With r2SCAN, we obtain for a single interstitial Pd atom in a-WN (optimized from starting points in the largest free-volume pockets, avg. over sites) (remark: a learned potential made the glass) a Pd Bader charge in the transition state for the lowest-barrier migration hop of 0.18 e, a Bader volume of Pd at the transition state of the easiest hop of 15.8 Å3, a Pd magnetic moment at the saddle point of the easiest hop of 0.0 Bohr magnetons and a Pd nearest-neighbor distance in the transition state of the easiest hop of 2.06 angstrom.
Calculations on H2O adsorbed on Ir(111) with an O precoverage of 9.7 nm⁻² (slab cell with a surface area of 1.03 nm²) with RPBE//rev-vdW-DF2 (remark: the same calculation in rev-vdW-DF2 missed its lab check on clean surfaces; the layer rearranges into a higher form than its reference, and a lower one may exist; the search may have missed a lower arrangement of the layer) yield an adsorption energy, with more negative values meaning stronger binding of 0.20 eV and a change in adsorption energy relative to the clean surface (positive = weaker binding) of 0.28 eV.
Calculations on gaseous B(CH2SiMe3)Cl2 (name: dichloro(trimethylsilylmethyl)borane) with ωB97M-V//ωB97X-D3(BJ) yield a positive-ion energy change on relaxing from the neutral's geometry of -0.83 eV.
Calculations on the breakup of the free negative ion Ta(SH)⁻ into SH and a singly charged tantalum anion with ωB97M-V//ωB97X-D3(BJ) (remark: not checked against measurements; an atom's spin-orbit lowering may be too small) yield a ΔE of dissociation at 0 K of 4.36 eV.